DFT results

| Crystal | Space group | Case | Method | Remark | Result |
|---|---|---|---|---|---|
| amorphous SiO2 surface bearing 4.1 OH groups per nm² | - | (1,3-cyclohexadiene)(p-cymene)ruthenium adsorbed, supercell area of 1.45 nm² | r2SCAN+rVV10 | one patch of a glass that a learned potential made; the slab has a lower form | change in the cell's dipole moment on adsorption (positive if its positive end points outward) 0.20 e Å; zero-point energy correction to the adsorption energy 0.06 eV; adsorption entropy ΔS_ads at 250 °C and 1 bar, harmonic approximation -213 J/(mol K) |
| GaInO4Zn | P2/m | H(i)–V(Ga) pair, cation-ordered cell, M = 0 μB at charge 0, M = 1 μB at charge -1, metastable structure in charge state 0 | DFT-HSE06 | one charge is never the lowest (negative U); a lower electronic state was found; one charge would lose its carrier to a band; such values missed their lab check | reorganisation energy λ for q = 0, starting at the q = -1 equilibrium geometry 0.68 eV; Huang–Rhys factor on the q = 0 potential energy surface, starting from the q = -1 structure 21; effective harmonic phonon energy of the q = 0 potential energy curve in the 0/-1 configuration coordinate diagram 24 meV; reorganisation energy λ for q = -1, starting at the q = 0 equilibrium geometry 0.64 eV; Huang–Rhys factor on the q = -1 potential energy surface, starting from the q = 0 structure 20; effective harmonic phonon energy of the q = -1 potential energy curve in the 0/-1 configuration coordinate diagram 24 meV |